DFT results

formula & system & theory & remark & ¹⁷O quadrupole coupling C_Q (eQV_zz/h) [MHz] \\
\hline
amorphous InGaZnO4 (cooled at 3 K/ps) & O atom (bonded to 1 In, 2 Ga and 1 Zn; 3.39 Å from the defect) at interstitial H (charge -1; as H on metal; nearest metals Ga at 1.7 Å, Zn at 1.9 Å, Ga at 2.4 Å, Ga at 2.6 Å and Ga at 3.2 Å) & HSE06 on r2SCAN geometries & such values missed their lab check; a learned potential made the glass; usually not the lowest form at this charge & -2.31 \\
amorphous multicomponent oxide with In, Ga and Zn cations in a mole ratio of 1:3:6 & O atom (bonded to 4 Zn; 3.29 Å from the defect) at an O vacancy (charge 0; the missing O was bonded to 1 In, 1 Ga and 2 Zn; nearest metals Ga at 1.7 Å, Zn at 1.7 Å, Zn at 1.9 Å, In at 2.8 Å and Ga at 3.5 Å) & HSE06 on r2SCAN geometries & such values missed their lab check; a learned potential made the glass & 1.62 \\
amorphous multicomponent oxide with In, Ga and Zn cations in a mole ratio of 1:3:2 & O atom (bonded to 2 Ga and 1 Zn at 1.81 to 2.02 Å) (the higher in coupling of 2 such), quenched sample no. 5, free of defects & HSE06 on r2SCAN geometries & such values missed their lab check; a learned potential made the glass & 5.70 \\
amorphous multicomponent oxide with In, Ga and Zn cations in a mole ratio of 2:2:1 & O atom (bonded to 2 Ga and 1 Zn; 3.88 Å from the defect) at interstitial H (charge -1; as a hydroxyl; nearest metals Zn at 2.5 Å, Ga at 2.5 Å, In at 2.7 Å, Ga at 2.8 Å and Ga at 2.8 Å) & LAK on r2SCAN geometries & such values missed their lab check; a learned potential made the glass; metals trap two of the electrons, and in HSE06 such forms are almost never as stable as charge +1 & 5.10 \\